Calculated properties

We ran GAM on Cu2Ag3PdSn2 (Pm, monoclinic) (remark: doubtful: it includes the strain energy of another functional's geometry) and found that its energy relative to the composition-weighted average of Cu3Ag3Sn2 and Ag3Pd3Sn2 in their Pmm2 forms is -12.20 meV atom⁻¹.
We ran r2SCAN+SOC on the (100) surface of MgTl2SiTe4 (I-42m) (12.5 Å film) (remark: doubtful: it includes the strain energy of another functional's geometry) and found that its specific surface energy is 0.17 J/m².
We ran HISS on Ca5LaAg4Ga2 (I4mm, tetragonal) (far pair) (remark: doubtful: it includes the strain energy of another functional's geometry) and found that its pair interaction energy E_int (negative values indicate attraction) is -0.418 eV.
We ran SevenNet-0 (machine-learned potential) on a (100)-oriented V5Si surface (Cmmm, orthorhombic) (8.1 Å film) and found that its specific surface energy is 2.43 J/m².
We ran AM05 on CaYPt4Sn2 (P-6m2, hexagonal) and found that its near-Fermi-level density of states (DOS, window half-width ≈ 0.4 eV) is 0.489 states/eV per atom.
When Ba3GaO5 (I4/mcm, tetragonal) is calculated with OFR2, the near-Fermi-level density of states (DOS, window half-width ≈ 0.4 eV) is 1.056 states/eV per atom.
We ran optPBE-vdW on the (010) surface of InGa2Al2Sb5 (Cm) (4.4 Å film) and found that its calculated E_g^dir is 1.402 eV.
We ran hybrid DFT (HSE06) on a neutral vacancy on the Mo sublattice (V_Mo) in TaNb2W4Mo (Pmmm, orthorhombic) (32-atom cell) and found that its near-Fermi-level density of states (DOS, window half-width ≈ 0.4 eV) is 0.505 states/eV per atom.
We ran DFT (LDA) on a (010)-oriented CdZn3S4 surface (Cm, monoclinic) (9.6 Å film) (remark: doubtful: it includes the strain energy of another functional's geometry) and found that its specific surface energy is 0.52 J/m².
We ran vdW-DF3-opt2 on a (010)-oriented K2AuAgO4 surface (Amm2, orthorhombic) (10.7 Å film) (remark: doubtful: it includes the strain energy of another functional's geometry) and found that its specific surface energy is 0.31 J/m².
When the (110) surface of RuPt8 (I4/mmm) (17.6 Å film) is calculated with PET-OMAD-S (machine-learned potential), the specific surface energy is 1.97 J/m².
We ran DFT (LDA) on a (110)-oriented RuCo2Al surface (Fm-3m, cubic) (8.2 Å film) (remark: doubtful: it includes the strain energy of another functional's geometry) and found that its specific surface energy is 2.43 J/m².